Simulation summary

densified a-SiO2, one Ar atom, one amorphous cell, at its Si7O7 ring bottleneck, nearest atom 1.83 Å from the center in the gas-free matrix, minimum penetrant–matrix distance Ar–O 2.43 Å by r2SCAN+rVV10 (remark: not checked against measurements; the glass is a bond-switching model) → gas permeation barrier, taken as the maximum insertion energy along the easiest path through the glass with respect to the free gas 3.03 eV, activation energy for diffusion, from the most stable site to the top of the easiest path through the glass 2.77 eV, zero-point vibrational energy correction to the permeation barrier height 0.04 eV
organosilicate glass (SiCOH) with CH3/Si = 2/3 (Si27C18O45H54 model), one Ar atom, in the limiting constriction of one cell, whose centre lies 1.77 Å from the nearest atom of the undistorted network, shortest contact 2.46 Å for Ar···H by r2SCAN on r2SCAN+rVV10 geometries (remark: not checked against measurements; the glass is a bond-switching model; what the saddle joins is unconfirmed; the top is approximate, as no saddle converged) → gas permeation barrier, taken as the maximum insertion energy along the easiest path through the glass with respect to the free gas 0.34 eV, activation energy for diffusion, from the most stable site to the top of the easiest path through the glass 0.36 eV